Hf(HN(CH₃)₂)(NH) adsorbed on Hf/N-terminated HfN(100) / rev-vdW-DF2 (remark: the program warned about an electronic state) / d(Hf_ads–N_surf), shortest: 2.13 angstrom / shortest bond from adsorbate Hf to surface Hf: 3.08 angstrom / d(N_ads–Hf_surf), shortest: 2.13 angstrom / longest intra-adsorbate Hf-N bond length: 2.35 angstrom / adsorbate C–N bond length: 1.48 angstrom
amorphous InGaZnO4, O atom (bonded to 2 In, 1 Ga and 1 Zn; 3.26 Å from the defect) at an O vacancy (charge 0; the missing O was bonded to 1 Ga and 3 Zn; nearest metals Zn at 1.7 Å, Zn at 1.8 Å, Ga at 1.8 Å, Zn at 2.6 Å and In at 3.4 Å) / r²SCAN (remark: not checked against measurements; a learned potential made the glass; with the core hole its sign may differ) / ΔE_B(O 1s, initial state) with respect to the pristine-film O average: 0.22 eV / ΔE_B(O 1s, initial state) with respect to the same site in the defect-free cell: -0.16 eV
amorphous oxide with a metal composition of In:Ga:Zn = 3:1:2, O atom (bonded to 2 In, 1 Ga and 1 Zn; to 1 In, 1 Ga and 2 Zn without the defect; 2.68 Å from the defect) at interstitial H (charge -1; as H on metal; nearest metals Ga at 1.6 Å, Zn at 2.1 Å, In at 3.1 Å, Zn at 3.2 Å and In at 3.3 Å) / r²SCAN (remark: not checked against measurements; a learned potential made the glass; usually not the lowest form at this charge; includes a lasting rearrangement of the glass; without the cell's charged background, about 0.2 eV higher per unit of positive charge; with the core hole its sign may differ) / ΔE_B(O 1s, initial state) with respect to the pristine-film O average: -0.17 eV / ΔE_B(O 1s, initial state) with respect to the same site in the defect-free cell: -0.27 eV
the transition state of the gas-phase reaction Hf(CH3O)3Cp + HOSiH2OSiH2OH → Hf(OSiH2OSiH2OH)(CH3O)3 + CpH, singlet path, step 1 of 2; path: direct proton transfer from the second OH; second reactant: a molecular model of a pair of neighbouring silanols; surface modeled: silica / ωB97X-D3(BJ) / r(Hf–O) for the bond made in the reaction: 2.39 angstrom / MBO of the Hf–O bond that forms in the reaction: 0.28 / r(H–C) for the bond made in the reaction: 1.38 angstrom / MBO of the H–C bond that forms in the reaction: 0.49 / r(H–O) for the bond made in the reaction: 2.89 angstrom / MBO of the H–O bond that forms in the reaction: 0.00
gaseous MePO3H2, name: methylphosphonic acid / PBE0-D3(BJ)//ωB97X-D3(BJ) / vertical ionization potential: 10.83 eV
OH-terminated m-HfO₂(1̄11) (terminal OH: 2.3 nm⁻², bridging OH: 2.3 nm⁻²), C atom (in C7H9Ru; bonded to 2 H and 2 C) of the adsorbed product of the step O-H* + Ru(EtCp)2 → O-Ru(EtCp)* + EtCpH, coverage 0.76 per nm² / PBEsol ΔSCF on r²SCAN+rVV10 geometries (remark: not checked against measurements; the product may have lower forms) / core-level C 1s binding-energy shift (relative to C bonded to 2 H and 2 C in gaseous Ru(EtCp)2): -0.23 eV
bond scission of adsorbed IrH(PF₃) that gives Ir(PF₃)* and H* on iridium (111) / optB88-vdW//rev-vdW-DF2 (remark: this method puts whole depositions too far uphill) / ΔE_rxn (species adsorbed separately): 0.12 eV
bixbyite In₂O₃, N dopant on an O site / DD-RSH-CAM (remark: this charge state isn't settled) / shortest N–In bond length, q = -1: 2.10 angstrom / displacement of N from the lattice site in charge state -1: 0.03 angstrom